* lithium hexafluoroarsenate(V) [R-3m, rhombohedral]: r2SCAN crystal density 2.77 g/cm3, energy above the convex hull of competing phases 108 meV atom⁻¹, E_coh 3.70 eV atom⁻¹
* ScMnBe₄ [F-43m, cubic], no spin: r2SCAN crystal density 3.61 g/cm3, E_coh 3.76 eV atom⁻¹, total density of states (TDOS) at E_F 0.86 per eV per atom